crystal; case; theory; lowest Wiberg bond order from Fe to the ligand's phosphoryl O; highest Wiberg bond order from Fe to the ligand's phosphoryl O; bond order between iron and coordinated OH⁻ from Wiberg analysis; Fe–OH2 Wiberg bond index
aqueous [Fe(C2H5O7P2)(OH)(H2O)3]⁻; "octahedral, sextet, ligand bound by 2 phosphoryl O, protonated at alcohol O and phosphoryl O; ligand, in any protonation state: 1-hydroxyethane-1,1-diphosphonate"; ωB97M-V/SMD//B3LYP-D4 with no outer waters; 0.34; 0.38; 0.56; 0.16